At the r²SCAN level, Y$_{2}$Pt$_{3}$Si$_{2}$ (No. 55) shows a mean atomic volume of 17.7 Å^3/atom.
According to r2SCAN+rVV10, KBaP$_{5}$ (No. 44) has a calculated density of 2.72 g/cm3, an energy above the convex hull of competing phases of 200 meV per atom, a cohesive energy E$_{c}$ of 3.49 eV atom⁻¹ and a N(E$_{F}$) of 0.43 per eV per atom.
According to HSEsol, CsKSbCl$_{6}$ (No. 2) has a mean atomic volume of 30.8 Å^3/atom.
According to r2SCAN+rVV10, Ba2BeBiN (Cmcm) has a magnetic moment per atom of 0.00 Bohr magnetons per atom.